Simulation summary

r2SCAN+rVV10 predicts that CsKCl2 [R-3m] has a mean atomic volume of 35.5 Å³ per atom.

DFT (r2SCAN) gives PdBi₃O₇ [C222₁, orthorhombic] a net magnetic moment μ of 0.00 Bohr magnetons per atom.

DFT (r2SCAN) gives Sn₂Sc₂Y₂N [I4/mmm, tetragonal] an Y-4d N(E_F) per eV per Y atom of 0.89, a Sc-3d N(E_F) per eV per Sc atom of 0.82, a Sn-5s N(E_F) per eV per Sn atom of 0.004, a Sn-5p N(E_F) per eV per Sn atom of 0.073 and a N-2p N(E_F) per eV per N atom of 0.041.

DFT (r2SCAN) gives CuBi₃S₅ [C2/m, monoclinic] an energy separation between the two highest valence bands of 0.38 eV.

DFT (r2SCAN) predicts that Pu₃FeK₂O₁₂ [C2/m, monoclinic] has a modulus of the Fe atomic spin moment with SO coupling of 3.69 Bohr magnetons and a total m_s (with SOC) of 9.70 μB per formula unit.

DFT (r2SCAN) predicts that Y4AlGe8 [Pmm2] has a Bader volume averaged over Y sites of 16.0 Å3, a Bader volume averaged over Al sites of 8.5 Å3 and a Bader volume averaged over Ge sites of 25.0 Å3.

DFT (r2SCAN) predicts that La3Pd2Si2N3 [I4/mmm] has a mean atomic volume of 17.2 Å³ per atom.

DFT (r2SCAN) gives Cu₁₀HfSr [Pmmm, orthorhombic] a N(E_F) of 0.46 per eV per atom.

DFT (r2SCAN) gives BiO₂ [I4₁/amd, tetragonal] an average Bi Bader charge of 2.25 e and an average O Bader charge of -1.13 e.

DFT (r2SCAN) predicts that Pt₃Pd₂Sb₂ [C2/m, monoclinic] has a per-atom electron population of the occupied Pd(4d) states of 9.4, an occupied Pd 4d band center relative to the Fermi level of -2.89 eV, a per-atom electron population of the occupied Pt(5d) states of 9.1, an occupied Pt 5d band center relative to the Fermi level of -3.35 eV, a per-atom electron population of the occupied Sb(5s) states of 1.6 and an occupied Sb 5s band center relative to the Fermi level of -10.27 eV.

DFT (r2SCAN) predicts that InNiCu₂S₄ [I-42m, tetragonal] has a Cu-3d N(E_F) per eV per Cu atom of 0.22, a Ni-3d N(E_F) per eV per Ni atom of 0.56, an In-5s N(E_F) per eV per In atom of 0.012, an In-5p N(E_F) per eV per In atom of 0.028 and a S-3p N(E_F) per eV per S atom of 0.20.

r2SCAN+rVV10 gives Y6PtI10 [P-1] a B_0 of 22 GPa.

r2SCAN+rVV10 predicts that Y4ZrSb5 [I4/mmm] has an interband ε_2 averaged over 800–2500 nm of 12.

DFT (r2SCAN) gives Zn₂Au₄MgBa [R-3m, rhombohedral] a formation energy per atom of -0.47 eV per atom.

r2SCAN+rVV10 shifted to the HSE06 gap gives MgTl₂Cs₂Br₆ [C2/m, monoclinic] a refractive index in the long-wavelength limit of 1.87, an electronic part of the relative permittivity (ε_el) of 3.48, an index of refraction at 589 nm of 1.92, a long-wavelength birefringence of 0.047, an optical birefringence at 589 nm of 0.053 and an Abbe no. of 22.

hybrid DFT (HSE06) predicts that Sn₄SiTe₆ [Cc, monoclinic] has a theoretical minimum vertical gap between the valence and conduction bands of 0.97 eV, a theoretical band gap including spin-orbit coupling of 0.76 eV and a theoretical smallest direct gap including spin–orbit coupling (SOC) of 0.76 eV.